indium metal in I4/mmm, body-centred tetragonal structure, in shear on (011) along [1-11], other stresses relaxed / r2SCAN (remark: in r2SCAN the structure is unstable, or nearly so, even before it's strained) / modulus of rigidity at low strain: 4.7 GPa
zirconium disilicide in Cmcm, C49 structure, axes c < a < b, in shear on (100) along [001], other stresses relaxed / r2SCAN / modulus of rigidity at low strain: 125 GPa
beryllium telluride in F-43m, pure shear stress on the (111) plane in the [-1-12] direction / r2SCAN / modulus of rigidity at low strain: 36 GPa
vanadium(III) nitride in Fm-3m, pure shear stress on the (110) plane in the [1-10] direction / r2SCAN (remark: in r2SCAN the structure is unstable, or nearly so, even before it's strained) / modulus of rigidity at low strain: 237 GPa